Mo3Ti4 (C2/m) / r²SCAN / lattice constant a 9.623 Å / lattice constant b 4.470 Å / lattice constant c 5.285 Å / density 7.051 g/cm³ / mean distance to the nearest neighbour 2.688 Å / β of the conventional cell 96.72 °
RuFeV2Ta4 (P4/mmm) / GGA-PBEsol / lattice constant a 3.093 Å / lattice constant c 24.93 Å / density 13.68 g/cm³ / mean distance to the nearest neighbour 2.677 Å
ordered Cs0.25K0.25Na0.5MgBi (I4mm) / HSE / lattice constant a 6.783 Å / lattice constant c 17.99 Å / density 4.618 g/cm³ / mean distance to the nearest neighbour 3.176 Å
Sn2S3Se (Fmm2), at 12 GPa / r²SCAN+D3(BJ) / lattice constant a 6.458 Å / lattice constant b 9.470 Å / lattice constant c 7.493 Å / density 5.980 g/cm³ / mean distance to the nearest neighbour 2.460 Å / mean distance from the Sn site to its 10 nearest neighbours 2.880 Å
1T-HfS2 (P-3m1), ε_[0001] = -1%, uniaxial / HSE06+D3 / lattice constant a 3.617 Å / lattice constant c 5.962 Å / density 5.964 g/cm³ / mean distance to the nearest neighbour 2.532 Å / shortest distance from S to its first shell of neighbours 2.532 Å / longest distance from S to its first shell of neighbours 2.532 Å [expt.: unstrained HfS2 (hexagonal, P-3m1): a = 3.63, c = 5.86 Å, density 6.03 g/cm³ (theoretical density)]
AlIn5P4As2 (P3m1) / HSE / lattice constant a 4.169 Å / lattice constant c 20.46 Å / density 4.718 g/cm³ / mean distance to the nearest neighbour 2.526 Å / shortest distance from In to its first shell of neighbours 2.549 Å / longest distance from In to its first shell of neighbours 2.632 Å
Sn2As2Te5 (P-3m1) / r²SCAN+rVV10 / lattice constant a 4.234 Å / lattice constant c 17.24 Å / density 6.360 g/cm³ / mean distance to the nearest neighbour 2.981 Å / shortest distance from As to its first shell of neighbours 2.853 Å / longest distance from As to its first shell of neighbours 3.045 Å
Ag3HfF7 (Cm), -2.4% uniaxial strain along [100] / r²SCAN / lattice constant a 7.530 Å / lattice constant b 7.665 Å / lattice constant c 6.186 Å / density 6.732 g/cm³ / mean distance to the nearest neighbour 2.125 Å / shortest distance from Ag to its first shell of neighbours 2.260 Å